First-principles data

According to LAK with a full core hole on r2SCAN geometries, an O atom (neighbours Zn at 1.96 Å (which has 4 O), Zn at 1.98 Å (4 O), Zn at 2.00 Å (4 O), Zn at 2.00 Å (4 O)) in non-crystalline In-Zn oxide of metal composition In:Zn = 1:3 (quenched, defect-free, sample ID 4, 1 eV broadening applied, energy calibrant: measured ZnO peak) (remark: such values missed their lab check; a learned potential made the glass) has an onset of the O K-edge absorption (where the cross-section reaches 0.25 Mb) of 532.22 eV, a centroid of the O K-edge absorption (over 528 to 548 eV) of 538.51 eV, a peak energy of the O K-edge absorption (1st of 4 peaks) of 535.0 eV, a peak energy of the O K-edge absorption (2nd of 4 peaks) of 540.9 eV, a peak energy of the O K-edge absorption (3rd of 4 peaks) of 543.7 eV and a peak energy of the O K-edge absorption (4th of 4 peaks) of 547.1 eV.
At the PBEsol on r2SCAN+rVV10 geometries level, the 6-cation-layer α-Al2O3(0001) slab (corundum, R-3c) in vacuum (Miller indices referred to a 4.8 × 4.8 × 13.0 Å cell, clean surface) (remark: not checked against measurements) shows a surface energy (mean of both faces) of 1.85 J/m2, an energy relative to the bulk α (corundum, R-3c) phase of 376.8 meV per cation and a magnitude of the difference between its faces' vacuum levels of 0.01 eV.
At the r2SCAN+rVV10 level, a fully strained (unrelaxed in-plane) epitaxial Ir layer on Cu(111) (remark: this method missed its lab check on wetting; a stack has a lower form in a 2×2 cell) shows an energy per atom to add monolayer 2 from the unstrained bulk metal of 0.75 eV and an energy per atom to add monolayer 3 from the unstrained bulk metal of 0.49 eV.
At the r²SCAN level, the N_O defect in a-In-Ga-Zn-O with a cation ratio of In:Ga:Zn = 4:2:3 (averaged over sites, EF = CBM, ½N2 and ½O2 references) (remark: a learned potential made the glass; not checked against measurements, and a related check on crystals missed; a single hole may be bound too weakly) shows a formation energy (charge 0) of 4.60 eV.
According to r²SCAN, Ru (P63/mmc) (under uniaxial tension along [10-10], all other stress components relaxed) has a strain energy (at 1% tensile strain) of 2.0 meV/atom, a strain energy (at 2.5% tensile strain) of 12.5 meV/atom, a strain energy (at 5% tensile strain) of 47.5 meV/atom, a strain energy (at 7.5% tensile strain) of 100.4 meV/atom, a strain energy (at 10% tensile strain) of 166.3 meV/atom and a strain energy (at 12.5% tensile strain) of 241.2 meV/atom.
According to rev-vdW-DF2, atomic O on the Ni-terminated δ-Ni2Si(100) surface (axes b < a < c, the most weakly bound atom of an adsorbed layer of 9.6 O atoms/nm² (5 per cell), with the others left on the surface, most stable site) (remark: metastable, as a structure with another adatom moved lies lower) has a height of O above the clean surface's top atoms of 0.71 Å, a distance from O to the nearest Si of 1.61 Å, a distance from O to the nearest Ni of 1.86 Å, a distance from O to the nearest other O of the layer of 2.62 Å and a Bader charge of O of -1.23 e.
According to PBEsol ΔSCF on r2SCAN+rVV10 geometries, a C atom (in C6H15HfN2; bonded to 3 H and C; 4.1 Å above the adsorbate-free surface's top heavy atom) of the adsorbed product of the step O-Hf(NEtMe)3* → O-Hf(NEtMe)(NMeCHMe)* + HNEtMe (earlier: Hf(NEtMe)4 binds at O-H and loses NEtMe as HNEtMe) on α-cristobalite SiO2(101) with 4.9 single silanols per nm² (coverage 0.61 per nm²) (remark: not checked against measurements; the product may have lower forms) has a core-level C 1s binding-energy shift (relative to C bonded to 3 H and C in gaseous Hf(NEtMe)4) of -0.15 eV.
According to ωB97M-V/SMD//B3LYP-D4, Si–Ge bond cleavage in SiHF2-GeH3 (a cluster model of SiGe) by HF2⁻ in aqueous solution (3 additional explicit H₂O, etchant at 1 mol L⁻¹, associative reaction path) (remark: this method missed its lab check; ωB97M-V's barriers for Ge and SiGe are far above those from measured etch rates) has a Gibbs energy barrier at 25 °C (largest rise from the reactants or any minimum reached first) of 35.4 kJ/mol, a log10 of the Eyring rate per bond in s⁻¹ (25 °C, 1 mol/L of etchant) of 6.6 and a log10 of the second-order Eyring rate constant per bond in L mol⁻¹ s⁻¹ (25 °C, dilute limit) of 7.8.
According to rev-vdW-DF2, an ordered monolayer of the carboxylic acid C12H22O2 (R-COOH → RCOO* + ½ H2, R = undec-10-enyl) on bare Cu(111) (5.21 molecules per nm², 2 per cell) (remark: this kind of calculation missed its lab check) has a monolayer thickness (from the uncoated surface's top atom to the molecules', not counting H) of 15.1 Å.
According to RPBE//rev-vdW-DF2, the reaction EtCpH* → (EtCp)* + H* on Al-terminated RuAl(100) (EtCpH: 1-ethylcyclopentadiene) (remark: not checked against measurements) has a reaction energy (each species adsorbed separately) of -0.20 eV.
At the ωB97X-D3(BJ) level, the reactant complex of the gas-phase reaction Mo(MeCp)(CO)(NO) + Si(OH)(NH2)3 → MoH(OSi(NH2)3)(MeCp)(CO)(NO) (singlet; second reactant: a molecular model of a silanol on nitride; surface modeled: silicon nitride) shows a H-O distance (bond that the reaction breaks) of 0.97 Å, a H-O Mayer bond order (bond that the reaction breaks) of 0.90, a Mo-H distance (bond that the reaction forms) of 3.45 Å, a Mo-H Mayer bond order (bond that the reaction forms) of 0.00, a Mo-O distance (bond that the reaction forms) of 3.70 Å and a Mo-O Mayer bond order (bond that the reaction forms) of 0.02.
At the r2SCAN+rVV10 level, SiCl4 on bare tetragonal rutile SnO2(110) (molecular adsorption, coverage 0.78 nm⁻²) (remark: not checked against measurements; depends on the slab's thickness; at best metastable, as a reacted form is lower in r2SCAN+rVV10) shows an adsorption energy (negative if bound) of -0.92 eV.